Simulation summary

Compound	Symmetry	System	Method	Remark	Result
Ir	Fm-3m	silicon diffusion via vacancies, substituting for Ir, as a complex with a vacant Ir site	r2SCAN	this method missed its lab check on differences between solutes	activation energy of diffusion with equilibrium vacancies 3.20 eV; activation energy for diffusion with a frozen-in vacancy concentration 1.55 eV
Al3Sc	Pm-3m	nickel diffusion via vacancies, substitutional on the Al site, paired with an Al vacancy, chemical potentials limited by the elemental phases or spontaneous vacancy formation, competing compounds neglected	RPBE on r2SCAN geometries	the same calculation in r2SCAN missed its lab check; diffusion in real samples may be far faster	activation energy of diffusion with equilibrium vacancies, Al-rich 2.52 eV; activation energy of diffusion with equilibrium vacancies, Sc-rich 1.94 eV
Ta4N3	I4/mmm	nickel diffusion via vacancies, on the Ta site next to a vacancy of Ta, ordered alloy, rich-limit μ from the elements or from spontaneous vacancy formation, ignoring other compounds	r2SCAN	this method missed its lab check; diffusion in real samples may be far faster	activation energy of diffusion with equilibrium vacancies, Ta-rich 4.29 eV; activation energy of diffusion with equilibrium vacancies, N-rich 4.01 eV
Re	P63/mmc	aluminum diffusion via vacancies, substituting for Re, as a complex with a vacant Re site	RPBE on r2SCAN geometries	the same calculation in r2SCAN missed its lab check on differences between solutes	activation energy of diffusion with equilibrium vacancies 4.58 eV; activation energy for diffusion with a frozen-in vacancy concentration 1.45 eV
TaSi2	P6222	Mn migration by the vacancy mechanism, on Ta's site, paired with a vacancy of Ta, rich limits set by the pure elements or spontaneous vacancies, ignoring other compounds	PBEsol on r2SCAN geometries	the same calculation in r2SCAN missed its lab check; an upper bound; a lower path may be missing; diffusion in real samples may be far faster	activation energy of diffusion with equilibrium vacancies, Ta-rich 8.81 eV; activation energy of diffusion with equilibrium vacancies, Si-rich 7.06 eV
TiAl3	I4/mmm	silicon diffusion via vacancies, substitutional on the Al site, paired with an Al vacancy, chemical potentials limited by the elemental phases or spontaneous vacancy formation, competing compounds neglected	RPBE on r2SCAN geometries	the same calculation in r2SCAN missed its lab check; an upper bound; diffusion in real samples may be far faster	activation energy of diffusion with equilibrium vacancies, Ti-rich 2.62 eV; activation energy of diffusion with equilibrium vacancies, Al-rich 3.14 eV
Nb	Im-3m	Mo migration by the vacancy mechanism, on Nb's site, paired with a vacancy of Nb	PBEsol on r2SCAN geometries	the same calculation in r2SCAN missed its lab check on differences between solutes	activation energy of diffusion with equilibrium vacancies 4.01 eV; activation energy for diffusion with a frozen-in vacancy concentration 1.15 eV
HfN	Fm-3m	Ni migration by the vacancy mechanism, on N's site, paired with a vacancy of N, rich limits set by the pure elements or spontaneous vacancies, ignoring other compounds	RPBE on r2SCAN geometries	the same calculation in r2SCAN missed its lab check; diffusion in real samples may be far faster	activation energy of diffusion with equilibrium vacancies, Hf-rich 2.96 eV; activation energy of diffusion with equilibrium vacancies, N-rich 3.73 eV
TaN	P-6m2	silicon diffusion via vacancies, substitutional on the Ta site, paired with a Ta vacancy, chemical potentials limited by the elemental phases or spontaneous vacancy formation, competing compounds neglected	RPBE on r2SCAN geometries	the same calculation in r2SCAN missed its lab check; a structure wasn't relaxed in its final electronic state; diffusion in real samples may be far faster	activation energy of diffusion with equilibrium vacancies, Ta-rich 5.46 eV; activation energy of diffusion with equilibrium vacancies, N-rich 3.57 eV
ZrN	Fm-3m	aluminum diffusion via vacancies, substitutional on the N site, paired with a N vacancy, chemical potentials limited by the elemental phases or spontaneous vacancy formation, competing compounds neglected	RPBE on r2SCAN geometries	the same calculation in r2SCAN missed its lab check; diffusion in real samples may be far faster	activation energy of diffusion with equilibrium vacancies, Zr-rich 2.21 eV; activation energy of diffusion with equilibrium vacancies, N-rich 4.18 eV
NiAl	Pm-3m	Fe migration by the vacancy mechanism, on Al's site, paired with a vacancy of Al, rich limits set by the pure elements or spontaneous vacancies, ignoring other compounds	r2SCAN	this method missed its lab check; diffusion in real samples may be far faster	activation energy of diffusion with equilibrium vacancies, Ni-rich 3.15 eV; activation energy of diffusion with equilibrium vacancies, Al-rich 4.21 eV
Mo	Im-3m	ruthenium diffusion via vacancies, substituting for Mo, as a complex with a vacant Mo site	PBEsol on r2SCAN geometries	the same calculation in r2SCAN missed its lab check on differences between solutes	activation energy of diffusion with equilibrium vacancies 3.73 eV; activation energy for diffusion with a frozen-in vacancy concentration 0.74 eV
ZrC	Fm-3m	copper diffusion via vacancies, substitutional on the C site, paired with a C vacancy, chemical potentials limited by the elemental phases or spontaneous vacancy formation, competing compounds neglected	PBEsol on r2SCAN geometries	the same calculation in r2SCAN missed its lab check; diffusion in real samples may be far faster	activation energy of diffusion with equilibrium vacancies, Zr-rich 2.82 eV; activation energy of diffusion with equilibrium vacancies, C-rich 3.78 eV
WSi2	I4/mmm	tin diffusion via vacancies, substitutional on the Si site, paired with a Si vacancy, chemical potentials limited by the elemental phases or spontaneous vacancy formation, competing compounds neglected	optB86b-vdW on r2SCAN geometries	the same calculation in r2SCAN missed its lab check; may not be converged with the cell's size; diffusion in real samples may be far faster	activation energy of diffusion with equilibrium vacancies, W-rich 1.81 eV; activation energy of diffusion with equilibrium vacancies, Si-rich 2.27 eV
MoP	P-6m2	vacancy-mediated molybdenum self-diffusion, self-diffusion, element-rich limits from the pure elements or the onset of spontaneous vacancy formation, other compounds neglected	r2SCAN	this method missed its lab check; a structure wasn't relaxed in its final electronic state; a saddle isn't fully relaxed; diffusion in real samples may be far faster	activation energy of diffusion with equilibrium vacancies, Mo-rich 6.29 eV; activation energy of diffusion with equilibrium vacancies, P-rich 4.87 eV
NbN	P-6m2	cobalt diffusion via vacancies, substitutional on the Nb site, paired with a Nb vacancy, chemical potentials limited by the elemental phases or spontaneous vacancy formation, competing compounds neglected	r2SCAN	this method missed its lab check; diffusion in real samples may be far faster	activation energy of diffusion with equilibrium vacancies, Nb-rich 5.57 eV; activation energy of diffusion with equilibrium vacancies, N-rich 2.91 eV